DFT results

ωB97X-D3(BJ) predicts that the product complex of the gas-phase ligand exchange Zr(N(CH3)2)4 + AlCl3 → Zr(N(CH3)2)3Cl + Al(N(CH3)2)Cl2 (singlet) has a scissile Zr–N bond distance of 2.37 Å, a Mayer bond order for the zirconium–nitrogen bond that undergoes cleavage in the reaction of 0.40, a scissile Al–Cl bond distance of 4.81 Å, a Mayer bond order for the aluminum–chlorine bond that undergoes cleavage in the reaction of 0.00, a distance between the Zr and Cl atoms that become bonded in the reaction of 2.44 Å and a MBO of the Zr–Cl bond that forms in the reaction of 1.02.